| crystal | symmetry | case | lab value | method | remark | result |
|---|---|---|---|---|---|---|
| Ba$_{2}$Cu$_{2}$F$_{2}$PSb | P4mm, tetragonal | - | - | SevenNet-l3i5 (machine-learned potential) | - | elastic constant C44 24.30 GPa; Poisson's ratio (Hill average) 0.345; longitudinal speed of sound in a polycrystal 3.871 km/s; transverse speed of sound in a polycrystal 1.883 km/s; elastic Debye temperature 225.4 K |
| RhSi$_{2}$ | Fm$\bar{3}$m, cubic | - | - | GGA-PBEsol | - | elastic constant C44 30.35 GPa; Poisson's ratio (Hill average) 0.446; longitudinal speed of sound in a polycrystal 5.814 km/s; transverse speed of sound in a polycrystal 1.810 km/s; elastic Debye temperature 249.4 K |
| WC-type vanadium monocarbide | - | - | VC (cubic, Fm-3m): Poisson's ratio = 0.22 | MACE-MPA-0 (machine-learned potential) | - | elastic constant C44 76.18 GPa; Poisson's ratio (Hill average) 0.332; longitudinal speed of sound in a polycrystal 9.111 km/s; transverse speed of sound in a polycrystal 4.573 km/s; elastic Debye temperature 722.5 K |
| NiF3 | Pm-3m | - | - | SOGGA | - | elastic constant C44 31.11 GPa; Poisson's ratio (Hill average) 0.284; longitudinal speed of sound in a polycrystal 6.925 km/s; transverse speed of sound in a polycrystal 3.801 km/s; elastic Debye temperature 543.0 K |
| Br$_{4}$CuGa | I$\bar{4}$, tetragonal | - | - | PET-MAD-S 1.6 (machine-learned potential) | - | elastic constant C44 12.61 GPa; Poisson's ratio (Hill average) 0.229; longitudinal speed of sound in a polycrystal 2.261 km/s; transverse speed of sound in a polycrystal 1.340 km/s; elastic Debye temperature 142.6 K |
| Bi$_{2}$CsGe$_{2}$K | P3m1, trigonal | - | - | PET-OMat-S (machine-learned potential) | - | elastic constant C44 11.34 GPa; Poisson's ratio (Hill average) 0.276; longitudinal speed of sound in a polycrystal 2.462 km/s; transverse speed of sound in a polycrystal 1.370 km/s; elastic Debye temperature 135.3 K |
| Co$_{4}$Ni$_{4}$Pt | I4/mmm, tetragonal | - | - | SevenNet-l3i5 (machine-learned potential) | - | elastic constant C44 149.3 GPa; Poisson's ratio (Hill average) 0.307; longitudinal speed of sound in a polycrystal 5.856 km/s; transverse speed of sound in a polycrystal 3.092 km/s; elastic Debye temperature 456.7 K |
| AgCo$_{2}$Ta$_{2}$ | P4/mbm, tetragonal | - | - | PET-OMat-S (machine-learned potential) | - | elastic constant C44 80.73 GPa; Poisson's ratio (Hill average) 0.331; longitudinal speed of sound in a polycrystal 4.638 km/s; transverse speed of sound in a polycrystal 2.330 km/s; elastic Debye temperature 316.1 K |
| CoLa$_{2}$MnO$_{6}$ | R$\bar{3}$, rhombohedral | - | - | MACE-MPA-0 (machine-learned potential) | - | elastic constant C44 38.68 GPa; Poisson's ratio (Hill average) 0.372; longitudinal speed of sound in a polycrystal 5.824 km/s; transverse speed of sound in a polycrystal 2.628 km/s; elastic Debye temperature 382.5 K |
| Mg4Hg3S6Se | R3m | - | - | PET-OMat-S (machine-learned potential) | - | elastic constant C44 15.41 GPa; Poisson's ratio (Hill average) 0.346; longitudinal speed of sound in a polycrystal 4.032 km/s; transverse speed of sound in a polycrystal 1.955 km/s; elastic Debye temperature 222.9 K |
| Rb2I3BrF2 | I4mm | - | - | GGA-PBEsol | - | elastic constant C44 -1.81 GPa |
| BrLiO$_{2}$ | P4$_{2}$/ncm, tetragonal | - | - | SevenNet-l3i5+D3(BJ) (machine-learned potential) | - | elastic constant C44 12.24 GPa; Poisson's ratio (Hill average) 0.348 |
| Al$_{2}$TiW$_{2}$ | P4/mbm, tetragonal | - | - | SevenNet-l3i5 (machine-learned potential) | doubtful: it relaxed to a cell whose proportions differ from the given one's by over 8% | elastic constant C44 154.9 GPa; Poisson's ratio (Hill average) 0.292; longitudinal speed of sound in a polycrystal 5.543 km/s; transverse speed of sound in a polycrystal 3.003 km/s; elastic Debye temperature 399.7 K |
| PoZr | P6$_{3}$/mmc, hexagonal | - | - | PET-MAD-S 1.6 (machine-learned potential) | - | elastic constant C44 37.87 GPa; Poisson's ratio (Hill average) 0.295; longitudinal speed of sound in a polycrystal 3.692 km/s; transverse speed of sound in a polycrystal 1.991 km/s; elastic Debye temperature 221.5 K |
| trisodium phosphide | Pm$\bar{3}$m, cubic | - | - | HSE | - | elastic constant C44 2.66 GPa; Poisson's ratio (Hill average) 0.293; longitudinal speed of sound in a polycrystal 4.855 km/s; transverse speed of sound in a polycrystal 2.629 km/s; elastic Debye temperature 253.1 K |
| Ba5Se4Te | I4/m | - | - | PET-OMAD-S+D3(BJ) (machine-learned potential) | - | elastic constant C44 11.46 GPa; Poisson's ratio (Hill average) 0.281; longitudinal speed of sound in a polycrystal 3.584 km/s; transverse speed of sound in a polycrystal 1.978 km/s; elastic Debye temperature 200.4 K |
| CCrN$_{2}$W$_{2}$ | I4/mmm, tetragonal | - | - | PET-OMat-S (machine-learned potential) | - | elastic constant C44 89.64 GPa; Poisson's ratio (Hill average) 0.300; longitudinal speed of sound in a polycrystal 6.337 km/s; transverse speed of sound in a polycrystal 3.386 km/s; elastic Debye temperature 525.0 K |
| Co$_{2}$CuNb$_{3}$ | P4/mmm, tetragonal | - | - | MACE-MPA-0 (machine-learned potential) | - | elastic constant C44 69.39 GPa; Poisson's ratio (Hill average) 0.374; longitudinal speed of sound in a polycrystal 5.051 km/s; transverse speed of sound in a polycrystal 2.267 km/s; elastic Debye temperature 311.7 K |
| ordered Ga$_{0.2}$Sc$_{0.8}$N | R$\bar{3}$m, rhombohedral | - | - | PET-OMat-S (machine-learned potential) | - | elastic constant C44 88.14 GPa; Poisson's ratio (Hill average) 0.269; longitudinal speed of sound in a polycrystal 8.486 km/s; transverse speed of sound in a polycrystal 4.771 km/s; elastic Debye temperature 706.8 K |
| La$_{2}$Mn$_{17}$ | R$\bar{3}$m, rhombohedral | - | - | PET-OMat-S (machine-learned potential) | - | elastic constant C44 62.04 GPa; Poisson's ratio (Hill average) 0.263; longitudinal speed of sound in a polycrystal 4.945 km/s; transverse speed of sound in a polycrystal 2.806 km/s; elastic Debye temperature 388.6 K |
| Cd$_{4}$Mg$_{3}$Se$_{7}$ | R3m, rhombohedral | - | - | PET-MAD-S 1.6 (machine-learned potential) | - | elastic constant C44 14.46 GPa; Poisson's ratio (Hill average) 0.348; longitudinal speed of sound in a polycrystal 3.906 km/s; transverse speed of sound in a polycrystal 1.886 km/s; elastic Debye temperature 208.4 K |
| Cu$_{4}$LiS$_{4}$ | P$\bar{3}$m1, trigonal | - | - | PET-OMat-S (machine-learned potential) | - | elastic constant C44 6.64 GPa; Poisson's ratio (Hill average) 0.361; longitudinal speed of sound in a polycrystal 4.061 km/s; transverse speed of sound in a polycrystal 1.895 km/s; elastic Debye temperature 251.3 K |
| Ti4CoPt | P4/mmm | - | - | MACE-MPA-0 (machine-learned potential) | - | elastic constant C44 61.83 GPa; Poisson's ratio (Hill average) 0.369; longitudinal speed of sound in a polycrystal 5.429 km/s; transverse speed of sound in a polycrystal 2.472 km/s; elastic Debye temperature 335.2 K |
| GePtSiTi | P4mm, tetragonal | - | - | MACE-MPA-0 (machine-learned potential) | - | elastic constant C44 63.92 GPa; Poisson's ratio (Hill average) 0.342 |
| HgPb$_{4}$Se$_{5}$ | I4/mmm, tetragonal | - | - | GFN1-xTB (tight binding) | - | elastic constant C44 14.01 GPa; Poisson's ratio (Hill average) 0.299 |
| Hf3Zr3RuBi2 | P-62m | - | - | SevenNet-l3i5 (machine-learned potential) | - | elastic constant C44 35.78 GPa; Poisson's ratio (Hill average) 0.409; longitudinal speed of sound in a polycrystal 3.516 km/s; transverse speed of sound in a polycrystal 1.380 km/s; elastic Debye temperature 164.9 K |
| Rb2AlF6 | P-3m1 | at 15 GPa | - | PET-MAD-S 1.6 (machine-learned potential) | - | elastic constant C44 37.79 GPa; Poisson's ratio (Hill average) 0.353; longitudinal speed of sound in a polycrystal 5.594 km/s; transverse speed of sound in a polycrystal 2.668 km/s; elastic Debye temperature 390.4 K |
| As$_{2}$EuLaPd$_{2}$ | P$\bar{3}$m1, trigonal | - | - | PET-OMat-S (machine-learned potential) | - | elastic constant C44 30.48 GPa; Poisson's ratio (Hill average) 0.322; longitudinal speed of sound in a polycrystal 3.864 km/s; transverse speed of sound in a polycrystal 1.982 km/s; elastic Debye temperature 233.7 K |
| Co3NiS6 | R-3 | - | - | PET-OMat-S (machine-learned potential) | - | elastic constant C44 38.82 GPa; Poisson's ratio (Hill average) 0.274; longitudinal speed of sound in a polycrystal 5.365 km/s; transverse speed of sound in a polycrystal 2.996 km/s; elastic Debye temperature 403.9 K |
| Hf$_{2}$IrSi$_{2}$ | P4/mbm, tetragonal | - | - | PET-OMat-S (machine-learned potential) | - | elastic constant C44 111.4 GPa; Poisson's ratio (Hill average) 0.260; longitudinal speed of sound in a polycrystal 5.053 km/s; transverse speed of sound in a polycrystal 2.879 km/s; elastic Debye temperature 375.0 K |
| AsHgInS | R3m, rhombohedral | - | - | PET-MAD-S 1.6 (machine-learned potential) | - | elastic constant C44 17.97 GPa; Poisson's ratio (Hill average) 0.338; longitudinal speed of sound in a polycrystal 3.542 km/s; transverse speed of sound in a polycrystal 1.754 km/s; elastic Debye temperature 194.4 K |
| Ru$_{8}$V | I4/mmm, tetragonal | - | - | PET-OMat-S (machine-learned potential) | - | elastic constant C44 187.2 GPa; Poisson's ratio (Hill average) 0.288; longitudinal speed of sound in a polycrystal 6.333 km/s; transverse speed of sound in a polycrystal 3.454 km/s; elastic Debye temperature 478.2 K |